First-principles data

| Crystal | Space group | System | Functional | Calculated VBM–CBM gap [eV] |
|---|---|---|---|---|
| trigonal WTiMoS6 | P3m1, no. 156 | - | PBEsol+DMFT | 0.00 |
| monoclinic Cs3RbPd2Te4 | C2, no. 5 | 2 GPa | DFT-HSE06 | 1.24 |